Simulation summary

ωB97M-V//ωB97X-D3(BJ) run on gaseous BCl2(O2CH), name: dichloro(formato)borane finished: O 2p share of the orbital emptied by vertical ionization = 68 %, Cl 3p share of the orbital emptied by vertical ionization = 21 %, H 1s share of the orbital emptied by vertical ionization = 7 %, root-mean-square radius of the orbital emptied by vertical ionization = 1.8 Å
ωB97M-V//ωB97X-D3(BJ) run on gaseous InO(OH), name: hydroxooxoindium finished: O 2p share of the orbital emptied by vertical ionization = 91 %, In 5p share of the orbital emptied by vertical ionization = 7 %, root-mean-square radius of the orbital emptied by vertical ionization = 1.1 Å
ωB97M-V//ωB97X-D3(BJ) run on gaseous Ti(OEt)4, name: tetraethoxotitanium finished: O 2p share of the orbital emptied by vertical ionization = 76 %, H 1s share of the orbital emptied by vertical ionization = 11 %, C 2p share of the orbital emptied by vertical ionization = 10 %, root-mean-square radius of the orbital emptied by vertical ionization = 2.3 Å
ωB97M-V//ωB97X-D3(BJ) run on gaseous GaH2(OEt), name: ethoxodihydridogallium finished: O 2p share of the orbital emptied by vertical ionization = 69 %, C 2p share of the orbital emptied by vertical ionization = 15 %, H 1s share of the orbital emptied by vertical ionization = 7 %, Ga 4p share of the orbital emptied by vertical ionization = 5 %, root-mean-square radius of the orbital emptied by vertical ionization = 1.4 Å
ωB97M-V//ωB97X-D3(BJ) run on gaseous Rh(O)H2, name: dihydridooxorhodium finished: O 2p share of the orbital emptied by vertical ionization = 47 %, Rh 4d share of the orbital emptied by vertical ionization = 43 %, H 1s share of the orbital emptied by vertical ionization = 8 %, root-mean-square radius of the orbital emptied by vertical ionization = 1.4 Å
ωB97M-V//ωB97X-D3(BJ) run on gaseous ZrOF2, name: difluorooxozirconium finished: O 2p share of the orbital emptied by vertical ionization = 80 %, Zr 4d share of the orbital emptied by vertical ionization = 10 %, F 2p share of the orbital emptied by vertical ionization = 8 %, root-mean-square radius of the orbital emptied by vertical ionization = 1.2 Å
ωB97M-V//ωB97X-D3(BJ) run on gaseous BiOCl, name: chlorooxobismuth finished: O 2p share of the orbital emptied by vertical ionization = 84 %, Cl 3p share of the orbital emptied by vertical ionization = 9 %, root-mean-square radius of the orbital emptied by vertical ionization = 1.4 Å
ωB97M-V//ωB97X-D3(BJ) run on gaseous ZnMe(OEt), name: ethoxo(methyl)zinc finished: O 2p share of the orbital emptied by vertical ionization = 74 %, H 1s share of the orbital emptied by vertical ionization = 16 %, C 2p share of the orbital emptied by vertical ionization = 5 %, root-mean-square radius of the orbital emptied by vertical ionization = 1.4 Å
ωB97M-V//ωB97X-D3(BJ) run on gaseous FeO(OH), name: hydroxooxoiron (remark: a ground state's spin is unsure; spin-contaminated) finished: O 2p share of the orbital emptied by vertical ionization = 94 %, Fe 3d share of the orbital emptied by vertical ionization = 5 %, root-mean-square radius of the orbital emptied by vertical ionization = 1.0 Å
ωB97M-V//ωB97X-D3(BJ) run on gaseous ZrOCl2, name: dichlorooxozirconium finished: O 2p share of the orbital emptied by vertical ionization = 65 %, Cl 3p share of the orbital emptied by vertical ionization = 28 %, Zr 4d share of the orbital emptied by vertical ionization = 5 %, root-mean-square radius of the orbital emptied by vertical ionization = 1.9 Å
ωB97M-V//ωB97X-D3(BJ) run on gaseous NbOF3, name: trifluorooxoniobium finished: O 2p share of the orbital emptied by vertical ionization = 73 %, F 2p share of the orbital emptied by vertical ionization = 13 %, Nb 4d share of the orbital emptied by vertical ionization = 12 %, root-mean-square radius of the orbital emptied by vertical ionization = 1.3 Å
ωB97M-V//ωB97X-D3(BJ) run on gaseous MnOF, name: fluorooxomanganese (remark: spin-contaminated) finished: O 2p share of the orbital emptied by vertical ionization = 82 %, Mn 3d share of the orbital emptied by vertical ionization = 14 %, root-mean-square radius of the orbital emptied by vertical ionization = 1.2 Å
ωB97M-V//ωB97X-D3(BJ) run on gaseous VO(OMe)3, name: trimethoxooxovanadium finished: O 2p share of the orbital emptied by vertical ionization = 80 %, H 1s share of the orbital emptied by vertical ionization = 13 %, C 2p share of the orbital emptied by vertical ionization = 6 %, root-mean-square radius of the orbital emptied by vertical ionization = 2.3 Å
ωB97M-V//ωB97X-D3(BJ) run on gaseous SnF(OH)3, name: fluorotrihydroxotin finished: O 2p share of the orbital emptied by vertical ionization = 98 %, root-mean-square radius of the orbital emptied by vertical ionization = 1.9 Å
ωB97M-V//ωB97X-D3(BJ) run on gaseous SiH2(OEt)2, name: diethoxysilane finished: O 2p share of the orbital emptied by vertical ionization = 70 %, H 1s share of the orbital emptied by vertical ionization = 16 %, C 2p share of the orbital emptied by vertical ionization = 12 %, root-mean-square radius of the orbital emptied by vertical ionization = 2.0 Å
ωB97M-V//ωB97X-D3(BJ) run on gaseous Cu(OEt), name: ethoxocopper finished: O 2p share of the orbital emptied by vertical ionization = 70 %, Cu 3d share of the orbital emptied by vertical ionization = 13 %, H 1s share of the orbital emptied by vertical ionization = 10 %, C 2p share of the orbital emptied by vertical ionization = 4 %, root-mean-square radius of the orbital emptied by vertical ionization = 1.4 Å